Calculated properties

Formula	Case	Functional	Remark	Result
the aqueous cleavage of the Si-N bond of Si(NH2)2(OH)-NHSiH3 (a cluster model of silicon nitride) by water (helped by HF)	3 further explicit waters, etchant at 1 mol/L, associative path	LC-ωPBE-D3(BJ)/SMD//B3LYP-D4	this method missed its lab check	Gibbs energy of the reactant complex relative to the separated reactants (25 °C) -3.2 kJ/mol; Gibbs energy of the first transition state relative to the separated reactants (Si-O forms, 25 °C) 18.2 kJ/mol; Gibbs energy of the first intermediate relative to the separated reactants (adduct, 25 °C) 0.0 kJ/mol; Gibbs energy of the second intermediate relative to the separated reactants (adduct, 25 °C) -11.8 kJ/mol; Gibbs energy of the third transition state relative to the separated reactants (2 H transfers, 25 °C) 14.4 kJ/mol; Gibbs energy of the third intermediate relative to the separated reactants (adduct, 25 °C) -35.7 kJ/mol
bare Ru(0001)	O atom (bonded to C, and to Ru of the surface) of intact adsorbed acetic acid, coverage 0.99 per nm²	r2SCAN+rVV10	-	bond length O-C 1.24 Å; bond length O-Ru (to the surface) 2.15 Å; height above the adsorbate-free surface's top heavy atom 2.2 Å
Ge(100)-(2×1), with one OH and one H on each dimer, and every OH on the same side of the row	band of the O-H stretch of hydrogen-bonded OH bonded to Ge (one mode per cell) at the reacting site after the step O-H* + Hf(NEtMe)4 → O-Hf(NEtMe)3* + HNEtMe, 1.3 nm² cell	DFT-PBEsol	the product may have lower forms	harmonic wavenumber 2970 cm-1
amorphous 2:1:3 indium-gallium-zinc oxide	In atom (bonded to 5 O at 2.05 to 2.35 Å) (the lower in coupling of 2 such), pristine, quenched model 2	r2SCAN with semicore states	such values missed their lab check, which had only other elements; a learned potential made the glass; the sign means little, as η is near 1	quadrupole coupling C_Q of ¹¹⁵In -326 MHz